First-principles data

beta-Ga2O3, Si at the Ga position (Si_Ga), charge +1, at a 4-fold site of Ga, Cs symmetry, local vibrational mode: the 2nd highest of 4
functional: r²SCAN
remark: its lab check passed, but had no case like this
harmonic vibrational frequency shift on substituting ³⁰Si for the defect's ²⁸Si: -11.8 cm^-1